We ran HSE06-D3//r2SCAN+rVV10 on H2S adsorbed on bare Ge(111), with adatoms and rest atoms (2×2) (coverage 0.60 per nm², reacted: split into SH (on Ge) and H (on Ge), 1 S-H bond opened) (remark: the same calculation in r2SCAN+rVV10 missed its lab check; other products may be lower) and found that its reactive adsorption energy from the gas (negative if exothermic) is -1.93 eV.
We ran r2SCAN+rVV10 on AsH3 on W(110) with one threefold-hollow O per two surface W atoms in a (2×1) arrangement (coverage 0.88 per nm², reacted: split into AsH2 (on W) and H (on W), 1 As-H bond opened) (remark: not checked against measurements; other products may be lower) and found that its reactive adsorption energy from the gas (negative if exothermic) is -1.79 eV.
When SiCl4 adsorbed on bare InAs(110) (coverage 0.64 per nm², reacted: split into SiCl3 (on As) and Cl (on In), 1 Si-Cl bond opened) is calculated with RPBE-D3//r2SCAN+rVV10 (remark: the same calculation in r2SCAN+rVV10 missed its lab check; other products may be lower), the reactive adsorption energy from the gas (negative if exothermic) is -1.15 eV.
When CO2 adsorbed on dried amorphous SiO2, with strained, exposed Si and 1.4 free OH per nm² (coverage 0.69 per nm², reacted: 1 of its O on 1 Si, its C on 1 O, inserted into a surface bond, and in the surface 1 Si-O bond opened and 1 Si-O bond formed) is calculated with RPBE-D3//r2SCAN+rVV10 (remark: the same calculation in r2SCAN+rVV10 missed its lab check; one small patch, and a learned potential made the glass; the surface is metastable, as it has a lower form; other products may be lower), the reactive adsorption energy from the gas (negative if exothermic) is -0.37 eV.
When CF on the bare RuAl(110) surface (coverage 1.00 per nm², reacted: split into C (on Al and Ru) and F (on Al and Ru), 1 C-F bond opened) is calculated with r2SCAN+rVV10 (remark: this method missed its lab check; other products may be lower), the reactive adsorption energy from the gas (negative if exothermic) is -6.40 eV.
When adsorbed F2 on amorphous Al2O3 at an OH coverage of 7.2 groups per nm² (coverage 0.90 per nm², reacted: split into 2 × F (on Al), 1 F-F bond opened) is calculated with ωB97M-V//r2SCAN+rVV10 (remark: not checked against measurements; one small patch, and a learned potential made the glass; the surface is metastable, as it has a lower form; other products may be lower), the reactive adsorption energy from the gas (negative if exothermic) is -4.05 eV.
We ran r2SCAN+rVV10 on adsorption system of HI on hydroxylated ZrO2(-111) (monoclinic phase), 4.5 bridging OH nm^-2 (coverage 0.75 per nm², reacted: split into I (on Zr) and H (on O), 1 I-H bond opened) (remark: not checked against measurements; other products may be lower) and found that its reactive adsorption energy from the gas (negative if exothermic) is -1.90 eV.
When GaEt3 adsorbed on Si(100)-(2×1), with one F on each dimer atom (coverage 0.85 per nm², reacted: split into GaC4H10F (with F from the surface, unbound) and C2H5 (on Si), 1 Ga-C bond opened) is calculated with ωB97M-V//r2SCAN+rVV10 (remark: not checked against measurements; other products may be lower), the reactive adsorption energy from the gas (negative if exothermic) is -1.80 eV.
When CO on Si0.5Ge0.5(100) whose Si–Ge dimers carry OH on Si and H on Ge, alternating sides along the row (coverage 0.82 per nm², reacted: its C on 1 Ge and 1 Si, inserted into a surface bond, and in the surface 1 Ge-Si bond opened) is calculated with RPBE-D3//r2SCAN+rVV10 (remark: not checked against measurements; one random arrangement of the alloy; other products may be lower), the reactive adsorption energy from the gas (negative if exothermic) is -0.30 eV.
We ran ωB97M-V//r2SCAN+rVV10 on B2H6 adsorbed on bare AlN(10-10) (coverage 1.08 per nm², reacted: 1 of its B on 1 N, 1 of its B on 1 Al, rearranged, and in the adsorbate 1 B-H bond opened) (remark: not checked against measurements; other products may be lower) and found that its reactive adsorption energy from the gas (negative if exothermic) is -2.53 eV.
We ran rev-vdW-DF2 on SiCl2 adsorbate on the clean (0001) surface of ruthenium (coverage 0.99 per nm², reacted: split into SiCl (on Ru) and Cl (on Ru), 1 Si-Cl bond opened) (remark: the same calculation in r2SCAN+rVV10 missed its lab check; other products may be lower) and found that its reactive adsorption energy from the gas (negative if exothermic) is -4.15 eV.
We ran RPBE-D3//r2SCAN+rVV10 on adsorbed acacH (enol) on the bare MgO(100) surface (coverage 0.71 per nm², reacted: split into C5H7O2 (on Mg) and H (on O), 1 O-H bond opened) (remark: other products may be lower) and found that its reactive adsorption energy from the gas (negative if exothermic) is -1.30 eV.
We ran r2SCAN+rVV10 on SiH3(NMe2) adsorbed on bare monoclinic HfO2(001) (coverage 0.95 per nm², reacted: split into SiC2H8N (on Hf and O) and H (on Hf), 1 Si-H bond opened) (remark: not checked against measurements; the surface is metastable, as it has a lower form; other products may be lower) and found that its reactive adsorption energy from the gas (negative if exothermic) is -3.00 eV.
We ran RPBE-D3//r2SCAN+rVV10 on AlMe3 adsorbed on fluorinated bixbyite In2O3(111), with 3.4 bridging F per nm² (coverage 0.56 per nm², reacted: split into AlC2H6 (on F) and CH3 (on O), 1 Al-C bond opened) (remark: not checked against measurements; electrons probably enter the slab's conduction band, so it's sensitive to the cell and method; counts from the monomer, though the vapour can be largely dimers; other products may be lower) and found that its reactive adsorption energy from the gas (negative if exothermic) is -2.41 eV.
When InMe3 adsorbed on hydroxylated rutile SnO2(110), with 4.7 terminal OH and 4.7 bridging OH per nm² (coverage 0.78 per nm², reacted: split into InCH3 (on O) and C2H6 (unbound), 2 In-C bonds opened and 1 C-C bond formed) is calculated with r2SCAN+rVV10 (remark: not checked against measurements; electrons probably enter the slab's conduction band, so it's sensitive to the cell and method; depends on the slab's thickness; other products may be lower), the reactive adsorption energy from the gas (negative if exothermic) is -1.79 eV.
We ran RPBE-D3//r2SCAN+rVV10 on clean anatase TiO2(101) with adsorbed WCl6 (coverage 0.86 per nm², reacted: split into WCl5 (on O and Ti) and Cl (on Ti), 1 W-Cl bond opened) (remark: not checked against measurements; other products may be lower) and found that its reactive adsorption energy from the gas (negative if exothermic) is -1.38 eV.
When N-(trimethylsilyl)dimethylamine on clean Ti(0001) (coverage 0.84 per nm², reacted: split into SiC5H14N (on Ti) and H (on Ti), 1 C-H bond opened) is calculated with vdW-DF2 (remark: the same calculation in r2SCAN+rVV10 missed its lab check; other products may be lower), the reactive adsorption energy from the gas (negative if exothermic) is -2.01 eV.
We ran vdW-DF2 on AlH3(NMe3) adsorbed on bare Mo(110) (coverage 0.89 per nm², reacted: split into AlC3H11N (on Mo) and H (on Mo), 1 Al-H bond opened) (remark: the same calculation in r2SCAN+rVV10 missed its lab check; other products may be lower) and found that its reactive adsorption energy from the gas (negative if exothermic) is -2.43 eV.
When atomic H adsorbed on 4H-SiC(0001), with one H on each top Si atom (coverage 1.02 per nm², reacted: H2 (with H from the surface, unbound)) is calculated with HSE06-D3//r2SCAN+rVV10 (remark: not checked against measurements; other products may be lower), the reactive adsorption energy from the gas (negative if exothermic) is -0.61 eV.
We ran rev-vdW-DF2 on Pt(MeCp)Me3 adsorbed on bare C54-TiSi2(001) (coverage 0.64 per nm², reacted: split into PtC3H9 (on Si and Ti) and C6H7 (on Ti), 5 Pt-C bonds opened) (remark: not checked against measurements; the thin slab distorts; the surface is metastable, as it has a lower form; other products may be lower) and found that its reactive adsorption energy from the gas (negative if exothermic) is -4.88 eV.
When HfF4 adsorbed on bare θ-TaN(0001), ending in Ta (coverage 1.12 per nm², reacted: split into HfF3 (on Ta) and F (on Ta), 1 Hf-F bond opened) is calculated with vdW-DF2 (remark: the same calculation in r2SCAN+rVV10 missed its lab check; the surface is metastable, as it has a lower form; other products may be lower), the reactive adsorption energy from the gas (negative if exothermic) is -1.90 eV.
When HI adsorbed on β-Si3N4(0001) with 6.0 NH2 and 6.0 NH per nm² (coverage 0.67 per nm², reacted: split into I (unbound) and H (on N), 1 I-H bond opened) is calculated with RPBE-D3//r2SCAN+rVV10 (remark: not checked against measurements; other products may be lower), the reactive adsorption energy from the gas (negative if exothermic) is -1.24 eV.
We ran vdW-DF2 on PCl3 adsorbed on Ir(111), with a quarter layer of O in fcc hollows (2×2) (coverage 0.98 per nm², reacted: split into PCl2 (on Ir and O) and Cl (on Ir), 1 P-Cl bond opened) (remark: not checked against measurements; other products may be lower) and found that its reactive adsorption energy from the gas (negative if exothermic) is -2.01 eV.
We ran RPBE-D3//r2SCAN+rVV10 on InEt3 adsorbed on bare wurtzite ZnO(10-10) (coverage 0.75 per nm², reacted: split into InC4H10 (on O) and C2H5 (on Zn), 1 In-C bond opened) (remark: not checked against measurements; other products may be lower) and found that its reactive adsorption energy from the gas (negative if exothermic) is -2.38 eV.